Q: What does PBEsol give for Na2PdS2 in Cmc21?
A: The mean electron effective mass is 0.65 m_e.